Mg$_2$FeGa$_3$ (space group No. 194), (10$\bar{1}$0) facet, 9.0-Å-thick slab
functional: MACE-MPA-0 (machine-learned potential)
E$_{surf}$: 0.66 J/m²

Zr$_3$As$_2$ (space group No. 62), (001) facet, 10.1-Å-thick slab
functional: HSE06
remark: doubtful: it includes the strain energy of another functional's geometry
E$_{surf}$: 1.89 J/m²

TiVO4 (space group C2221), (110) surface, 9.2 Å film
functional: r2SCAN+D3(BJ)
remark: doubtful: it includes the strain energy of another functional's geometry
E$_{surf}$: 1.02 J/m²

La2CoAg (space group P21/m), (010) surface, 4.5 Å film
functional: PET-OMat-S (machine-learned potential)
E$_{surf}$: 0.64 J/m²

Mo$_2$BC (space group No. 63), (001) facet, 9.1-Å-thick slab
functional: HSE06
remark: doubtful: it includes the strain energy of another functional's geometry
E$_{surf}$: 3.20 J/m²

MgTaRh2 (space group P4/mmm), (110) surface, 10.7 Å film
functional: MACE-MPA-0 (machine-learned potential)
E$_{surf}$: 1.72 J/m²

Al$_2$Ge$_2$O$_7$ (space group No. 14), (010) facet, 9.6-Å-thick slab
functional: r²SCAN
E$_{surf}$: 1.21 J/m²

CsVSSe$_2$ (space group No. 2), (010) facet, 13.1-Å-thick slab
functional: r2SCAN+rVV10
remark: doubtful: it includes the strain energy of another functional's geometry
E$_{surf}$: 0.40 J/m²

Pd$_2$AsTe (space group No. 187), (11$\bar{2}$0) facet, 7.9-Å-thick slab
functional: WC
remark: doubtful: it includes the strain energy of another functional's geometry
E$_{surf}$: 0.74 J/m²

Nb$_2$Co$_3$Zn$_2$ (space group No. 166), (0001) facet, 6.3-Å-thick slab
functional: PBEsol
E$_{surf}$: 1.25 J/m²

CdHg$_4$ZnS$_6$ (space group No. 8), (010) facet, 12.2-Å-thick slab
functional: LDA
remark: doubtful: it includes the strain energy of another functional's geometry
E$_{surf}$: 0.36 J/m²

B$_3$NPAs (space group No. 8), (010) facet, 5.9-Å-thick slab
functional: PBEsol
E$_{surf}$: 0.30 J/m²

TiTaGe (space group I4/mmm), (001) surface, 21.2 Å film
functional: r2SCAN+SOC
E$_{surf}$: 1.51 J/m²

KO (space group Cmce), (110) surface, 4.8 Å film
functional: HSE06
E$_{surf}$: 0.33 J/m²

LaRh2Si2 (space group I4/mmm), (100) surface, 8.2 Å film
functional: HSE06
remark: doubtful: it includes the strain energy of another functional's geometry
E$_{surf}$: 1.67 J/m²

BaLaPd2Sb2 (space group P-3m1), (11-20) surface, 6.8 Å film
functional: r²SCAN
E$_{surf}$: 0.97 J/m²

AlBN$_2$ (space group No. 160), (11$\bar{2}$0) facet, 7.1-Å-thick slab
functional: r²SCAN
E$_{surf}$: 1.47 J/m²

Ba$_5$Ca (space group No. 189), (10$\bar{1}$0) facet, 6.4-Å-thick slab
functional: HSE06
remark: doubtful: it includes the strain energy of another functional's geometry
E$_{surf}$: 0.31 J/m²

Zr$_2$NiZn$_3$ (space group No. 194), (10$\bar{1}$0) facet, 8.8-Å-thick slab
functional: HISS
remark: doubtful: it includes the strain energy of another functional's geometry
E$_{surf}$: 1.48 J/m²

Sc$_2$O (space group No. 141), (101) facet, 11.9-Å-thick slab
functional: r²SCAN
E$_{surf}$: 1.70 J/m²

NaNiO$_2$ (space group No. 59), (100) facet, 4.2-Å-thick slab
functional: r2SCAN+rVV10
E$_{surf}$: 2.09 J/m²

Li2RbSbBr6 (space group R-3), (10-10) surface, 7.9 Å film
functional: HSE06
remark: doubtful: it includes the strain energy of another functional's geometry
E$_{surf}$: 0.12 J/m²

MgBi$_2$ (space group No. 12), (001) facet, 8.6-Å-thick slab
functional: r²SCAN
E$_{surf}$: 0.25 J/m²

Ba$_2$AgSbO$_6$ (space group No. 87), (100) facet, 11.2-Å-thick slab
functional: LDA
remark: doubtful: it includes the strain energy of another functional's geometry
E$_{surf}$: 1.21 J/m²

ScNbB$_3$ (space group No. 63), (001) facet, 10.9-Å-thick slab
functional: r2SCAN+D3(BJ)
remark: doubtful: it includes the strain energy of another functional's geometry
E$_{surf}$: 3.74 J/m²

γ-Ni, (111) facet, 18.0-Å-thick slab
functional: PET-OMat-S (machine-learned potential)
E$_{surf}$: 2.04 J/m²
experimental value: Ni (Fm-3m): mean surface energy 1.81 J/m² (at the melting point)

Ga2AlAsTe3 (space group Cm), (010) surface, 4.1 Å film
functional: PBEsol
E$_{surf}$: 0.37 J/m²

MnFeS3 (space group P21/m), (010) surface, 4.8 Å film
functional: MACE-MPA-0 (machine-learned potential)
E$_{surf}$: 0.47 J/m²

MoPt5Cu4 (space group P4/mmm), (110) surface, 3.9 Å film
functional: EAM (force field)
E$_{surf}$: 2.47 J/m²

MoPt$_3$Pd$_3$ (space group No. 176), (0001) facet, 11.2-Å-thick slab
functional: PET-OMAD-S (machine-learned potential)
E$_{surf}$: 1.85 J/m²

Ta$_2$Nb$_2$C$_3$ (space group No. 166), (10$\bar{1}$1) facet, 10.7-Å-thick slab
functional: HISS
remark: doubtful: it includes the strain energy of another functional's geometry
E$_{surf}$: 3.33 J/m²

YGeS (space group P4/nmm), (101) surface, 6.9 Å film
functional: PET-OMat-S (machine-learned potential)
E$_{surf}$: 0.71 J/m²